First-principles data

Calculations on La2PdSi3 (Fmmm) with r²SCAN yield an unscreened plasma frequency of 2.59 eV, an rms Fermi velocity ⟨v_F²⟩^(1/2) of 2.93 ×10⁵ m/s, a resistivity–mean free path product (ρλ) of 23.8 ×10⁻¹⁶ Ω m², a smallest principal plasma frequency of 2.47 eV, a highest plasma frequency ωp in any direction of 2.75 eV and a ρ0λ along the best axis of 20.8 ×10⁻¹⁶ Ω m².
With r²SCAN+U, we obtain for NaNi2AtO6 (R3) an electron effective mass in the ab plane of 0.57 mₑ and an effective electron mass in the c direction of 0.66 mₑ.
With r²SCAN+rVV10 shifted to the HSE06 gap, we obtain for Rb4AsCl (I4_1/amd) a theoretical E_onset − Eg of 0.20 eV, a photon energy hν at the 10 per micron onset of direct absorption of 1.71 eV, an optical absorption coefficient for vertical transitions at a wavelength of 589 nm of 22 per μm and a photovoltaic efficiency limit of a 0.5 μm film from direct optical transitions of 14.6 %.
With r²SCAN shifted to the HSE06 gap, we obtain for CsTl(HF2)2 (I422) a photon energy hν at the 1 per micron onset of direct absorption of 7.00 eV, a theoretical E_onset − Eg of 0.55 eV, a photon energy hν at the 10 per micron onset of direct absorption of 7.01 eV, an optical absorption coefficient for vertical transitions at a wavelength of 589 nm of 0.00 per μm and a photovoltaic efficiency limit of a 0.5 μm film from direct optical transitions of 0.0 %.
Calculations on Sc2RuPt (P4/mmm) with r²SCAN (remark: metallic, and in good metals electrons carry most of the heat) yield a B/G ratio of 2.10, a longitudinal sound velocity vL of 5.20 km s⁻¹, a sound velocity vT (shear mode) of 2.81 km s⁻¹, an average sound velocity of 3.13 km s⁻¹, a Debye temperature (ΘD) of 364 K and a glass limit of κ_lat of 0.92 W/(m K).
With r²SCAN+rVV10, we obtain for Ba2NiAs2 (C2/m) a V/N of 27.2 A^3/atom.
Calculations on Hf2CoCu3Al2 (P3m1) with r²SCAN yield a V/N of 14.8 A^3/atom.
Calculations on Na2TlTiBr6 (P1) with r²SCAN+U+rVV10 shifted to the HSE06 gap yield a n(589 nm) at 57° from the a axis of 1.98, a principal refractive index at 589 nm (axis inclined 18° to c) of 2.00 and an index of refraction at 26° to the b-axis for a wavelength of 589 nm of 2.01.